According to r2SCAN, rhombohedral RbCdAsO4 (R-3, No. 148) has an effective mass of holes in the a–b plane of 5.0 m_0. At the r2SCAN level, Mn4Co3Ni (P4/mmm) shows a computed electronic band gap of 0.0 eV. According to r2SCAN, monoclinic RbS2IO8 (C2/m, No. 12) has a cell volume per atom of 18 Å³ per atom. At the r2SCAN level, ruthenium-99 Mössbauer spectra of hexagonal MnRu5 (P-62m, No. 189) shows an average isomer shift relative to Ru metal of 0.04 mm/s. According to r²SCAN+rVV10, tetragonal Cs2K2TiO4 (I-42m, No. 121) has an energy above hull (E_hull) of 76 meV/atom, an E_coh per atom of 4.41 eV atom⁻¹ and a ρ_calc of 3.28 g/cm3. According to r2SCAN, monoclinic AgTi2Se4 (P2/m, No. 10) has a cell volume per atom of 22 Å³ per atom. According to r2SCAN, cubic MnCr2Se2S2 (F-43m, No. 216) has a depth of the other spin channel's band edge below the valence band maximum of 0.39 eV and an opposite-spin CBM relative to the overall CBM of 0.56 eV. According to r2SCAN, orthorhombic CaBiAlO4 (Cmcm, No. 63) has an electron effective mass m_e* along the c direction of 0.69 m_0, an electron effective mass along b of 0.77 m_0 and an electron effective mass along the a axis of 2.2 m_0. According to r²SCAN+U shifted to the HSE06 gap, monoclinic CuMgMn3O8 (C2/m, No. 12) has a RI at 589 nm (close to the ab-plane normal) of 2.02, a RI at 589 nm (along b) of 2.38 and a real part of the refractive index at 589 nm with the electric field 3° off the a axis of 2.41. At the r2SCAN level, tetragonal Ti5Fe4Ir (P4/mmm, No. 123) shows an imaginary part of the interband dielectric function at 3 eV of 20 and an imaginary part of the interband dielectric function at 5 eV of 10. At the r2SCAN level, rhombohedral BaIr6Al12 (R-3m, No. 166) shows a n(Ba 5p) per atom summed over filled states of 5.9, a band center ε_5p − E_F of occupied Ba states of -13.69 eV, a n(Ir 5d) per atom summed over filled states of 8.3, a band center ε_5d − E_F of occupied Ir states of -2.93 eV, a n(Al 3p) per atom summed over filled states of 2.1 and a band center ε_3p − E_F of occupied Al states of -3.66 eV. At the r²SCAN+rVV10 level, triclinic C15H16O5 (P-1, No. 2) shows a computed electronic band gap of 3.5 eV. According to r2SCAN, tetragonal CaCu2Al9 (I41/amd, No. 141) has a CIELAB lightness L* of 91, a CIELAB red-green coordinate a* of 0.00, a CIELAB b* of 2 and a chroma in the CIE L*a*b* colour space of 2. According to r2SCAN, orthorhombic Ba2Pd5Si4 (Cmce, No. 64) has a V_zz at the Ba nucleus of 13.7 ×10²¹ V/m², an EFG asymmetry (Ba) of 0.96, a Ba quadrupolar coupling constant C_Q (absolute value) of 78.2 MHz, a highest pure quadrupole resonance frequency of barium of 44.7 MHz, a V_zz at the Si nucleus of 2.77 ×10²¹ V/m² and an EFG asymmetry (Si) of 0.43. According to r2SCAN, scheelite-type NaTcO4 (I41/a, No. 88) has a bandgap pressure coefficient α_P of -70.7 meV/GPa, a computed volumetric deformation potential of the energy gap of 2.27 eV, a computed slope of the minimum direct gap vs. ln(V/V_0) of 2.27 eV and a bulk modulus of elasticity of 32.1 GPa. At the r²SCAN+rVV10 level, RaSn2O2(OH)2 (P21/m) shows an electron effective mass at 3° from the normal to the bc plane of 0.59 m_0, an effective mass m_n* for electrons 3° away from the c axis of 1.0 m_0 and an electron effective mass along b of 1.1 m_0. According to r²SCAN+rVV10, monoclinic PrYNBr3 (C2/m, No. 12) has a hole effective mass along b of 0.83 m_0. According to r2SCAN, hexagonal HoCuIn (P-62m, No. 189) (remark: metallic, and in good metals electrons carry most of the heat) has a bulk-to-shear modulus ratio of 1.91, a longitudinal sound velocity of 3.97 km s⁻¹, a transverse elastic wave velocity v_t of 2.21 km s⁻¹, a mean sound speed of 2.46 km s⁻¹, a Θ_D of 267 K and a κ_L,min of 0.62 W/mK. According to r²SCAN+rVV10, monoclinic Ba6IrBi2 (P21/c, No. 14) has a density of states at the Fermi level with spin-orbit coupling of 0.33 per eV per atom. At the r2SCAN level, filled beta-Mn-type Mo3Pd2N shows an imaginary part of the interband dielectric function at 3 eV of 24 and an imaginary part of the interband dielectric function at 5 eV of 10. According to r2SCAN, trigonal CaRhTeO6 (P-31c, No. 163) has a depth of the other spin channel's band edge below the valence band maximum of 0.21 eV and an opposite-spin CBM relative to the overall CBM of 2.26 eV. At the HSE06 level, tetragonal InSbTe2 (P4/mmm, No. 123) shows a computed electronic band gap E_g with SOC included of 0.00 eV. According to r2SCAN, orthorhombic MgPd2Al5 (Immm, No. 71) has a cell volume per atom of 17 Å³ per atom. At the r²SCAN+U level, monoclinic BaFePoO6 (C2, No. 5) shows a computed minimum direct energy gap of 0.75 eV and a computed electronic band gap E_g with SOC included of 0.67 eV.